1. cuprite (Cu$_2$O), Ru at an interstitial site (Ru$_\text{i}$): r²SCAN with HSE06 band edges (remark: a lower state may be missing; the guest may have taken a host atom's site; spin-orbit coupling matters here, and is left out; less sure for a partly filled d or f shell) (+/0) defect level above the top of the valence band 1.16 eV, (+/0) defect level below the bottom of the conduction band 0.88 eV, (0/−) defect level above the top of the valence band 1.90 eV, (0/−) defect level below the bottom of the conduction band 0.14 eV
2. the reaction CH2C(CH)CH2* → CH2CCH2* + CH* on Si-terminated tetragonal WSi2(112): r²SCAN+rVV10//rev-vdW-DF2 (remark: not checked against measurements; the surface itself rearranges) reaction energy relative to isolated adsorbed species, without coadsorbate interactions 0.16 eV
3. gas-phase reaction GeH2(SMe2) → GeH2 + Me2S: a collision-limit estimate on ωB97M-V//PBE0-D3(BJ) (remark: not checked against measurements) upper-limit estimate of log10(k$_∞$ / s⁻¹) at T = 200 °C 6.8, upper-limit estimate of log10(k$_∞$ / s⁻¹) at T = 300 °C 8.6, upper-limit estimate of log10(k$_∞$ / s⁻¹) at T = 400 °C 9.8
4. argon–silver neutral-atom pair in isolation, lowest-energy spin-unrestricted solution found: scalar-relativistic r²SCAN expectation value of the S² operator with the atoms 0.6 Å apart 0.76, expectation value of the S² operator with the atoms 0.7 Å apart 0.75, expectation value of the S² operator with the atoms 0.8 Å apart 0.75, expectation value of the S² operator with the atoms 0.9 Å apart 0.75, expectation value of the S² operator with the atoms 1 Å apart 0.76, expectation value of the S² operator with the atoms 1.1 Å apart 0.75
5. amorphous gallium-zinc oxide (5:1 Ga:Zn), O atom (bonded to 1 Ga and 2 Zn; 3.93 Å from the defect) at an O vacancy holding two H (charge +2; as one H on metal and a hydroxyl; the missing O was bonded to 2 Ga and 2 Zn; nearest metals Ga at 1.8 Å, Zn at 2.2 Å, Ga at 2.3 Å, Zn at 2.5 Å and Ga at 3.2 Å): r2SCAN meta-GGA (remark: not checked against measurements; a learned potential made the glass; without the cell's charged background, about 0.2 eV higher per unit of positive charge; with the core hole its sign may differ) initial-state ΔBE(O 1s) vs. the O mean in the defect-free film -0.05 eV, defect-induced initial-state shift in the O 1s binding energy of the same atom 0.46 eV
6. gaseous AlMe2(NEtMe), name: (ethylmethylamido)dimethylaluminium: ωB97X-D3(BJ) zero-point energy 4.980 eV
7. wurtzite GaN with Sr on 8.33% of the cation sites and Sn on 8.33% of the cation sites, stress-free, one quasi-random Ga40Sr4Sn4N48 cell, uniform polarization reversal through the layered hexagonal structure: DFT (PBEsol) (remark: not checked against measurements) energy barrier for polarization reversal 396.1 meV per formula unit, energy of the switched state relative to the initial state, with the dopant sites unchanged 10.8 meV per formula unit, P$_s$ = ΔP/2 along the c axis 124.8 μC/cm2
8. CH$_3$C(CH$_2$)OH(ads) → CH$_3$C(CH)OH(ads) + H(ads) on the Rh(111) surface: harmonic transition-state theory on r²SCAN+rVV10//rev-vdW-DF2 (remark: the same calculation in rev-vdW-DF2 missed its lab check on barriers; the slab's lower magnetic state isn't used) log10 of the rate constant of the forward reaction in s⁻¹ at 200 °C 10.9, log10 of the rate constant of the forward reaction in s⁻¹ at 300 °C 11.3, log10 of the rate constant of the forward reaction in s⁻¹ at 400 °C 11.6, log₁₀(k_−1/s⁻¹), reverse step, per site with θ = 1 for each reacting adsorbate, T = 300 °C 7.7, log₁₀ of the surface reaction probability per collision from the gas phase at 300 °C 0.0
9. gaseous SnClI, name: chloroiodotin: ωB97M-V//ωB97X-D3(BJ) (remark: not checked against measurements; probably a little low, as the bonds to iodine come out too short) electron affinity (vertical) 1.53 eV, vertical detachment energy of the anion 1.87 eV
10. amorphous TiO2 with 4.1 OH per nm², MoCl5 adsorbed on a full inhibitor layer of acetylacetone (enol) (bound by Hacac + OH* → C5H7O2* + H2O; 2.0 per nm²), less one molecule per cell,, 1.46 nm² cell: transition-state theory on HSE06-D3(BJ)//r²SCAN+rVV10 (remark: not checked against measurements; one patch of a glass that a learned potential made; with estimated vibrations) Arrhenius desorption activation energy of the intact molecule at 400 °C 1.32 eV, log10(k$_{des}$/s⁻¹) for molecular desorption at 250 °C 4.5, log10(k$_{des}$/s⁻¹) for molecular desorption at 400 °C 7.3, log10(k$_{des}$/s⁻¹) for molecular desorption at 550 °C 9.1
11. Rh$_2$LaSi$_2$ in #139, geometry optimized at the r²SCAN level: r²SCAN + SOC (ρ₀λ)_a, constant mean free path 20.0 ×10⁻¹⁶ Ω m², c-axis ρ₀λ figure of merit in the constant-mean-free-path approximation 11.2 ×10⁻¹⁶ Ω m², ρ×λ figure of merit (constant mean free path, from the isotropic average of the conductivity tensor) 15.8 ×10⁻¹⁶ Ω m²
12. wurtzite GaN in P63mc, vacancy on Ga's site, charge -3, no free-carrier scattering, averaged over directions: HSE06 (partly with r²SCAN force constants) + T-matrix and Boltzmann transport (remark: the same calculation in r2SCAN missed its lab check on dopants that give free carriers; the defect's scattering is probably a little low; a lower structure may have been missed; this charge state may not be the stable one) critical defect density n$_c$ for a 10% loss of lattice thermal conductivity (LTC) at 300 K 4.1e+18 cm⁻³, critical defect density n$_c$ for a 50% loss of lattice thermal conductivity (LTC) at 300 K 5.4e+19 cm⁻³
13. Ta(110) with 0.8×10¹⁴ cm⁻² Cl adsorbed on the terrace, etch step *TaCl3 + *Cl → TaCl4(g) (the Ta is an adatom, and takes Cl from the terrace), 1.23 nm² supercell: transition-state theory on rev-vdW-DF2//r²SCAN+rVV10 (remark: not checked against measurements; a higher saddle may lie on the way; its electronic state is in doubt; the products lie above the transition state) log10 of the rate constant for crossing the barrier (in s⁻¹) at 25 °C 0.3, log10 of the rate constant for crossing the barrier (in s⁻¹) at 250 °C 5.7, log10 of the rate constant for crossing the barrier (in s⁻¹) at 600 °C 8.6
14. Sr/Si co-substituted wurtzite AlN with cation-site fractions of 4.17% Sr and 4.17% Si, zero stress, one Al$_{44}$Sr$_2$Si$_2$N$_{48}$ special quasirandom structure (SQS): r2SCAN meta-GGA (remark: the same calculation in r2SCAN+rVV10 missed its lab check) high-frequency dielectric constant perpendicular to the c axis 4.31, out-of-plane optical dielectric constant (parallel to c) 4.47
15. diamond-cubic Ge in Fd-3m: r2SCAN meta-GGA nearest-neighbor Ge–Ge distance d$_{NN}$ (×4) 2.46 Å, radial force constant k$_r$ between germanium and each of the 4 closest germanium atoms 6.8 eV/Å²
16. MgO in Fm-3m, P on O's site, net spin 1 μB at charge 0 and 0 μB at charge -1: HSE06 + one-dimensional multiphonon theory (remark: the carrier changes its orbital on the way; from an extrapolated curve; other routes probably dominate; such values missed their lab check badly, and real capture can be far faster) direct NMP hole capture cross section, 300 K, charge state -1 1.1e-21 cm², direct NMP hole capture cross section, 150 K, charge state -1 6.3e-22 cm², direct NMP hole capture cross section, 450 K, charge state -1 4.6e-21 cm², hole trapping coefficient at 300 K via direct multiphonon emission, trap charge state -1 prior to capture 8.4e-15 cm³/s, activation energy of the hole capture cross section near 300 K for charge state -1 0.06 eV
17. zinc blende GaAs, substitutional vanadium on the Ga site: r²SCAN with HSE06 band edges (remark: a charge may not be stable; a further charge may be stable; this method missed its lab check) highest stable charge state 0.00 e, lowest charge state that is stable -1 e
18. cubic Y2O3 in Ia-3, Be on Y's site, on the 8a site with 6 O neighbours at a mean 2.28 Å: r2SCAN meta-GGA (remark: this charge state isn't settled) QTAIM charge of the Be atom with the defect in the +3 charge state 1.76 e, QTAIM charge of the Be atom with the defect in the +2 charge state 1.76 e, QTAIM charge of the Be atom with the defect in the -1 charge state 1.75 e
19. amorphous InGaZnO4, O atom (bonded to 1 In and 2 Ga; 2.74 Å from the defect) at an O vacancy (charge 0; the missing O was bonded to 1 In and 2 Ga; nearest metals Ga at 1.9 Å, In at 2.2 Å, Ga at 3.0 Å, In at 3.0 Å and Zn at 3.5 Å): LAK on r²SCAN geometries (remark: such values missed their lab check; a learned potential made the glass; includes a lasting rearrangement of the glass) ¹⁷O quadrupolar coupling constant C_Q 4.63 MHz
20. one Ga atom on free-standing monolayer 1T-HfS2 with one S vacancy in the upper face, where it lands from above: r²SCAN+rVV10 (remark: the spin state depends on the k-mesh) local magnetic moment on the Ga atom from Hirshfeld partitioning 0.01 μ_B, total spin magnetic moment 1 μ_B
21. reaction Cu(P(CH3)3)* → Cu* + P(CH3)3* on Al-terminated θ-CuAl2(001) precovered with 10.9 Al per nm², supercell area of 1.46 nm²: rev-vdW-DF2 (remark: this method puts whole depositions too far uphill) reaction energy relative to isolated adsorbed species, without coadsorbate interactions 0.07 eV
22. sapphire (Al$_2$O$_3$), RTA, 300 K: HSE06 (partly with r²SCAN force constants) + Boltzmann transport (3- and 4-phonon and isotope scattering) MFP at the 10% point of the phonon thermal conductivity accumulation function 6.1 nm, MFP at the 50% point of the phonon thermal conductivity accumulation function 51 nm, MFP at the 90% point of the phonon thermal conductivity accumulation function 630 nm
23. one Ta atom on freestanding single-layer h-BN with an isolated N monovacancy: HSE06+rVV10 on r²SCAN+rVV10 geometries (remark: the same calculation in r2SCAN+rVV10 missed its lab check) E$_{TS}$ − E$_{free}$ atom for penetration through the sheet -2.73 eV, relative energy of the pass-through transition state (zero: adatom on pristine sheet) -2.05 eV
24. amorphous SiO2 with 4.1 OH per nm², reaction O-H* + HfCpCl3 → O-HfCl3* + CpH (HfCpCl3 = trichloro(cyclopentadienyl)hafnium) at a full inhibitor layer of (dimethylamino)trimethylsilane (bound by SiMe3(NMe2) + H* → SiC3H9* + C2H7N; 2.8 per nm²), less one molecule per cell,, 1.45 nm² cell, gas at 10 Pa: transition-state theory on ωB97M-V//r²SCAN+rVV10 (remark: not checked against measurements; one patch of a glass that a learned potential made; the slab has a lower form; with estimated vibrations) log10(r$_{net}$ / s⁻¹) per site at 150 °C, competing reactions neglected -12.1, log10(r$_{net}$ / s⁻¹) per site at 250 °C, competing reactions neglected -10.2, log10(r$_{net}$ / s⁻¹) per site at 350 °C, competing reactions neglected -9.0
25. (100)-oriented Si slab with a 2×1 reconstruction and every dimer atom singly terminated by Cl, one impact of a neutral 50 eV Ar atom, incident at 75° from the normal, on a line that passes 1.52 Å from Cl 1.9 Å above the top and 0.90 Å from Cl 1.9 Å above the top, slab at 0 K, depths below the host's highest atom, negative above it: r²SCAN molecular dynamics (remark: one trajectory, not a mean) projectile KE after 25.9 fs 49.83 eV, projectile KE after 30.1 fs 49.81 eV, projectile KE after 51.1 fs 48.46 eV, projectile KE after 58 fs 43.18 eV, projectile KE after 68.8 fs 44.86 eV, projectile KE after 96.5 fs 41.30 eV
26. one Ru atom on free-standing monolayer 1H-MoSe2 with a vacancy of one Mo and all its six Se neighbours: HSE06+rVV10 on r²SCAN+rVV10 geometries (remark: the same calculation in r2SCAN+rVV10 missed its lab check; includes a lasting relaxation of the sheet; the empty opening is metastable; a lower state that displaces an atom of the sheet isn't counted) E$_{ads}$ at the most favorable site, referenced to the isolated atom, positive for binding 5.36 eV, energy of the most strongly bound site measured from the adatom state on the pristine sheet -3.18 eV
27. adsorbate-free Ir(111), surface Ir atom (bonded to 9 Ir, and to N of the adsorbate; 0.1 Å above the adsorbate-free surface's top heavy atom; one of 2 alike) beside reacted SiH(NMe2)3 (split into C6H18N3Si (on Ir) and H (on Ir)), coverage 0.98 × 10¹⁴ cm⁻²: r²SCAN+rVV10 (remark: other products may be lower) smallest bonded Ir–Ir distance 2.68 Å, maximum Ir–Ir bond length 2.83 Å, length of the Ir-N bond to the adsorbed species 2.22 Å
28. oxygen ingress at the Ni/Si-terminated (111) face of NiSi, axes b < a < c, the most weakly bound atom of an adsorbed layer of 10.4 O atoms/nm² (8 per cell), with the others left on the surface, from its most stable site on the surface to that up to 2.15 Å deep: rev-vdW-DF2 + harmonic transition-state theory (remark: not checked against measurements; the layer reconstructs the surface, and other reconstructions may be lower; the saddle leads to a state with another adatom moved) log₁₀(k/s⁻¹) at 200 °C -0.3, log₁₀(k/s⁻¹) at 300 °C 2.0, log₁₀(k/s⁻¹) at 400 °C 3.7
29. model of the nitrided Si(110)–SiO$_2$ interface, Si dangling bond (backed by three O) (charge 0; spin moment 1 μB; 6.1 Å into the amorphous SiO2 from the interface; nearest its centre are Si at 0.0 Å, O at 1.6 Å and O at 1.6 Å) in a stack: PBEsol on HSE06 geometries (remark: atoms' shifts narrowly missed their lab check; one small model of the interface) defect-induced Si 2p BE shift in the initial-state approximation (one atom, 0.0 Å from the defect center) 0.26 eV, defect-induced initial-state O 1s binding-energy shift averaged over 3 atoms 1.6 Å from the defect center 0.11 eV, defect-induced Si 2p BE shift in the initial-state approximation (one atom, 3.0 Å from the defect center) 0.03 eV, defect-induced initial-state Si 2p binding-energy shift averaged over 2 atoms 3.1 Å from the defect center 0.02 eV, defect-induced O 1s BE shift in the initial-state approximation (one atom, 3.2 Å from the defect center) 0.02 eV, defect-induced initial-state O 1s binding-energy shift averaged over 2 atoms 3.5 Å from the defect center 0.01 eV
30. gas-phase reaction Al(OtBu)3 + H2O → Al(OH)(OtBu)2 + tBuOH: r²SCAN-D4//PBE0-D3(BJ) (remark: not checked against measurements; the saddle lies below the separated products; the reactants first form a complex; the barrier from the reactants' complex may be much higher) one-step enthalpic barrier at 298 K, measured from the isolated reactants -74.3 kJ mol⁻¹
31. gas-phase reaction Si(CH3)3(OCH(CH2N(CH3)2)(CH3)) → Si(CH3)3(OCH(CH2NCH3)(CH3)) + CH3: PBE0-D3(BJ) (remark: not checked against measurements) 298 K enthalpy of reaction 311.3 kJ mol⁻¹, entropy change of the reaction at 298 K and 1 bar 187 J/(mol K)
32. gas-phase ion-pair formation e⁻ + SiMe3Br → SiMe2Br⁺ + CH3⁻ + e⁻: PBE0-D3(BJ)//ωB97X-D3(BJ) (remark: not checked against measurements) thermochemical reaction threshold ΔE(0 K) 10.58 eV